Calculated properties

| Compound | Space group | Case | Functional | Remark | Result |
|---|---|---|---|---|---|
| CuZr | Pm-3m | +3% uniaxial strain along [111] | MEAM (force field) | - | elastic strain energy 7.449 meV atom⁻¹; axial stress under uniaxial loading (tensile positive) 4.436 GPa |
| MnCo4Ga3 | Pmmm | +2.4% biaxial strain in the (100) plane, other dimensions held | PET-OMat-S (machine-learned potential) | - | elastic strain energy 14.79 meV atom⁻¹; mean in-plane normal stress in the tension-positive convention 7.728 GPa |
| AlGa4Ir | #140 | (001) in-plane biaxial strain of -1.2% | r²SCAN+rVV10 | - | elastic strain energy 2.507 meV atom⁻¹; mean in-plane normal stress in the tension-positive convention -2.075 GPa |
| AlGa7N4P4 | #156 | sheared by +1.12% between the [0001] and [11-20] axes | GGA-PBEsol | - | elastic strain energy 0.302 meV atom⁻¹; σ_shear 0.560 GPa |
| Al2Ga3P2Sb3 | #119 | sheared by +4.5% between the [110] and [001] axes | GGA-PBEsol | - | elastic strain energy 6.988 meV atom⁻¹; σ_shear 1.980 GPa |
| SiC | P3m1 | +2% uniaxial strain along [1-100] | PET-OMAD-S (machine-learned potential) | - | elastic strain energy 5.676 meV atom⁻¹; axial stress under uniaxial loading (tensile positive) 8.704 GPa |
| Ca3SiO | #74 | ε_[010] = +1%, uniaxial | GGA-PBEsol | - | elastic strain energy 0.658 meV atom⁻¹; axial stress under uniaxial loading (tensile positive) 1.153 GPa |
| Na2CaHfTe4 | P2/m | -1% biaxial strain in the (010) plane | r²SCAN+D3(BJ)-ATM | - | elastic strain energy 1.332 meV atom⁻¹; mean in-plane normal stress in the tension-positive convention -0.723 GPa |
| AgPd8 | #139 | under biaxial strain of +3.6% in the (001) plane, other dimensions fixed | SevenNet-l3i5 (machine-learned potential) | - | elastic strain energy 36.75 meV atom⁻¹; mean in-plane normal stress in the tension-positive convention 9.343 GPa |
| barium zirconium oxide | #140 | sheared by +2.25% between the [110] and [001] axes | GGA-PBEsol | - | elastic strain energy 1.871 meV atom⁻¹; σ_shear 1.912 GPa |
| Sn5STe4 | #160 | (11-20) in-plane biaxial strain of +2% | SevenNet-l3i5 (machine-learned potential) | - | elastic strain energy 5.058 meV atom⁻¹; mean in-plane normal stress in the tension-positive convention 1.153 GPa |
| skippenite (Bi2Se2Te) | R-3m | +4.5% biaxial strain in the (11-20) plane | PET-OMat-S+D3(BJ) (machine-learned potential) | - | elastic strain energy 19.01 meV atom⁻¹; mean in-plane normal stress in the tension-positive convention 1.984 GPa |
| Ti4PbZnN2 | #187 | (0001) in-plane biaxial strain of -0.8% | CHGNet 0.3.0 (machine-learned potential) | - | elastic strain energy 1.247 meV atom⁻¹; mean in-plane normal stress in the tension-positive convention -1.699 GPa |
| SrB2PtO6 | #148 | (0001) in-plane biaxial strain of -3.6% | r²SCAN | doubtful: two programs disagree under PBEsol | elastic strain energy 22.16 meV atom⁻¹ |
| double perovskite strontium aluminum niobate | - | (001) in-plane biaxial strain of +1.5% | GGA-PBEsol | - | elastic strain energy 5.351 meV atom⁻¹; mean in-plane normal stress in the tension-positive convention 4.850 GPa |
| SnKCs2OF5 | #107 | uniaxial ε_[110] = -2.4%, ε⊥ = 0 | GGA-PBEsol | - | elastic strain energy 2.872 meV atom⁻¹; axial stress under uniaxial loading (tensile positive) -1.955 GPa |
| Ruddlesden-Popper ZrBa2O4 | - | sheared by +1.5% between the [001] and [100] axes | GGA-PBEsol | - | elastic strain energy 0.524 meV atom⁻¹; σ_shear 0.671 GPa |
| BaZn2Bi2 | I4/mmm | +1.5% uniaxial strain along [110] | r²SCAN | doubtful: the k-mesh, or the interpolation on it, may be too coarse | elastic strain energy -0.069 meV atom⁻¹; axial stress under uniaxial loading (tensile positive) 0.022 GPa |
| W | Pm-3n | +1% uniaxial strain along [111] | GGA-PBEsol | - | elastic strain energy 1.321 meV atom⁻¹; axial stress under uniaxial loading (tensile positive) 2.908 GPa |
| CrAgLiO4 | #82 | ε_[001] = +1.2%, uniaxial | revTPSS | - | elastic strain energy 0.137 meV atom⁻¹; axial stress under uniaxial loading (tensile positive) 0.264 GPa |
| Ba2Ge2AsP3 | #5 | ε_[001] = +1.6%, uniaxial | vdW-DF-C09 | - | elastic strain energy 1.490 meV atom⁻¹; axial stress under uniaxial loading (tensile positive) 1.149 GPa |
| AuAsS | #29 | under biaxial strain of +3% in the (001) plane, other dimensions fixed | rev-vdW-DF2 | doubtful: two programs disagree under rev-vdW-DF2 | elastic strain energy 13.16 meV atom⁻¹ |
| NbTaSrBa3O9 | #156 | (0001) in-plane biaxial strain of +1% | r²SCAN | - | elastic strain energy 1.696 meV atom⁻¹; mean in-plane normal stress in the tension-positive convention 1.874 GPa |
| SiSn | #91 | sheared by +1.8% between the [100] and [001] axes | r²SCAN | - | elastic strain energy 1.326 meV atom⁻¹; σ_shear 0.879 GPa |